Computed values

We ran a learned potential (on structures that it relaxed and DFT didn't) on Mg₆TiO₈ [Cmcm] (ion: Mg, by: vacancy, directions: 1) and found that its Mg vacancy migration barrier along the lowest-energy path (machine-learning potential) is 0.87 eV.